Computed values

## Zr<sub>2</sub>PdPtGa<sub>2</sub> (space group No. 187)
r²SCAN results
density of states at the Fermi level: 0.38 per eV per atom

## SrCu<sub>2</sub>Sb<sub>2</sub>O<sub>4</sub>Se<sub>2</sub> (space group No. 139)
r2SCAN+rVV10 results
density of states at the Fermi level: 0.30 per eV per atom

## BaLaMnSe<sub>3</sub> (space group No. 63)
r2SCAN+rVV10 results
density of states at the Fermi level: 0.41 per eV per atom

## Hg<sub>2</sub>CdTe<sub>2</sub>Se (space group No. 36)
r2SCAN+rVV10 results
density of states at the Fermi level: 0.001 per eV per atom

## Ti<sub>6</sub>NbPd<sub>5</sub> (space group No. 71)
r²SCAN results
density of states at the Fermi level: 1.04 per eV per atom

## Pd4GaSn (space group Pnma)
r²SCAN results
density of states at the Fermi level: 0.33 per eV per atom

## Zn<sub>7</sub>Al (space group No. 139)
r²SCAN results
density of states at the Fermi level: 0.29 per eV per atom

## Sc4IrCu2Ga (space group R-3m)
r²SCAN results
density of states at the Fermi level: 0.55 per eV per atom

## La<sub>6</sub>AgAu<sub>3</sub> (space group No. 11)
r²SCAN results
density of states at the Fermi level: 0.83 per eV per atom

## Tb<sub>10</sub>Mn<sub>13</sub>C<sub>18</sub> (space group No. 217)
r²SCAN results
density of states at the Fermi level: 0.098 per eV per atom

## LaCo<sub>2</sub>Zn<sub>5</sub> (space group No. 71)
r²SCAN results
density of states at the Fermi level: 0.47 per eV per atom

## Hf<sub>8</sub>Bi (space group No. 139)
r²SCAN results
density of states at the Fermi level: 0.80 per eV per atom

## Ca<sub>2</sub>YIn<sub>3</sub> (space group No. 123)
r²SCAN results
density of states at the Fermi level: 0.39 per eV per atom

## YPd<sub>4</sub>Ag (space group No. 216)
r²SCAN results
density of states at the Fermi level: 0.76 per eV per atom

## Ba<sub>2</sub>AuSi<sub>3</sub> (space group No. 69)
r²SCAN results
density of states at the Fermi level: 0.16 per eV per atom

## CaNi<sub>5</sub>Si<sub>2</sub> (space group No. 71)
r²SCAN results
density of states at the Fermi level: 0.51 per eV per atom